1. gas-phase dissociative ionization e⁻ + CoF(iPr-amd) → Co(iPr-amd) + F⁺ + 2 e⁻, iPr-amd: N,N'-diisopropylacetamidinato: PBE0-D3(BJ)//ωB97X-D3(BJ) (remark: not checked against measurements) 0 K thermochemical limit for the reaction 23.01 eV
2. IrCl3* on Si-terminated IrSi(011) (b < a < c) at a preadsorbed Cl coverage of 7.6 nm⁻², surface cell area 1.57 nm²: optB88-vdW//rev-vdW-DF2 (remark: the same calculation in rev-vdW-DF2 missed its lab check on clean surfaces; the layer rearranges into a higher form than its reference, and a lower one may exist; an adsorbed state may be short-lived) E<sub>ads</sub> (negative if bound) -2.68 eV
3. a-Al<sub>2</sub>O<sub>3</sub> (7.2 OH/nm²), Zr atom (in C11H24N3Zr; bonded to 3 N and 5 C, and to O of the surface) of reacted ZrCp(NMe2)3 (turned into C11H24N3Zr (with H from the slab, on O)), coverage 0.45 per nm²: HSE06 ΔSCF on r2SCAN+rVV10 geometries (remark: not checked against measurements; one small patch, and a learned potential made the glass; the surface is metastable, as it has a lower form; other products may be lower; less sure for a transition metal in a compound) zirconium 3d5/2 core-level binding-energy shift relative to gas-phase CpZr(NMe2)3 Zr bonded to 3 N and 5 C 0.88 eV
4. a-ZrO<sub>2</sub>/a-Al<sub>2</sub>O<sub>3</sub> interface with a nearby oxygen vacancy, 5.4 Å into the amorphous ZrO2 from interface 1, total charge 0, reaction: the O vacancy + H2 → 2 H on its cations: DFT (r2SCAN) (remark: one path at one site in one model; the start was held apart, and is no minimum; the H2 is bound to the site; a doubtful saddle; no saddle lies above both ends; more than one step, with one saddle converged; only H's modes are counted; not checked against measurements) ZPE correction to the forward barrier (H) 0.000 eV, ΔE<sub>ZPE</sub>‡ (forward, D) 0.000 eV, ZPE correction to the reverse activation energy (H) 0.034 eV, change in reverse barrier height due to zero-point energy, D case 0.024 eV, ΔZPE of reaction for H -0.034 eV, change in reaction energy due to zero-point energy, deuterated -0.024 eV